First-principles data

Ga4Sb3As (space group I-42m) / r2SCAN+rVV10 and r2SCAN / wavenumber of the most intense infrared band 246 cm-1 / IR intensity of the most intense mode 470 km/mol / sum of infrared (IR) band intensities 983 km/mol / highest polar LO phonon frequency 255 cm-1
Sr2Ca3P4 (space group P21/c), electrons / HSE06 with spin–orbit coupling / maximum PF/τ at room temperature 49 ×10¹⁰ W/(m K² s) / maximum PF/τ at 600 K 73 ×10¹⁰ W/(m K² s) / maximum PF/τ at 900 K 85 ×10¹⁰ W/(m K² s)
ZrCuSiAs-type LaZnAsO / r2SCAN / slope of ω(P) for the highest-energy phonon 3.7 cm-1/GPa / mode Grüneisen parameter γ of the highest optical phonon 0.63 / minimum mode Grüneisen parameter for frequencies at or above 50 cm-1 0.63 / B 73 GPa
Na2CaP2O7 (space group P-1), holes / r2SCAN with spin–orbit coupling (remark: The holes are so heavy that they may hop rather than move in bands, which the calculation assumes) / S at carrier concentration 1e+18 cm⁻³ and T = 300 K 824 μV/K / S at carrier concentration 1e+19 cm⁻³ and T = 300 K 626 μV/K / S at carrier concentration 1e+20 cm⁻³ and T = 300 K 427 μV/K / S at carrier concentration 1e+21 cm⁻³ and T = 300 K 227 μV/K
Zr2InN MAX phase / r2SCAN / superconducting gap Δ 0.083 meV / London penetration depth λL 63 nm / ξ 850 nm / γ (with electron-phonon mass enhancement) 5.5 mJ/(K² mol of formula units) / N(EF) for both spins 0.41 per eV per atom / Drude plasma frequency 3.7 eV
orthorhombic Hg4Te3Se (space group Pmn2_1) / HSE06 with spin–orbit coupling / intrinsic carrier concentration at room temperature 9.3e+17 cm^-3 / intrinsic carrier concentration at 600 K 3.6e+18 cm^-3 / intrinsic carrier concentration at 900 K 7.9e+18 cm^-3
In4GeS4 (space group Pa-3) / r2SCAN / specific heat capacity at room temperature 0.316 kJ/(kg K)
monoclinic Ge5Te4Se (space group C2/m), positive charge carriers (holes) / r2SCAN with spin–orbit coupling (remark: The undoped crystal's own electrons and holes change the coefficient by 10 μV/K or more up to 10¹⁸ per cm³ at 300 K, up to 10¹⁹ at 600 K and up to 10²⁰ at 900 K, and the second set's often at heavier doping and lower temperature too. Those values hang on the gap, and on giving electrons and holes the same relaxation time. r2SCAN usually makes a gap too narrow. HSE06 gives these bands a gap of 0.28 eV) / S at carrier concentration 1e+18 cm⁻³ and T = 900 K 57 μV/K / S at carrier concentration 1e+19 cm⁻³ and T = 900 K 88 μV/K / S at carrier concentration 1e+20 cm⁻³ and T = 900 K 173 μV/K / S at carrier concentration 1e+21 cm⁻³ and T = 900 K 95 μV/K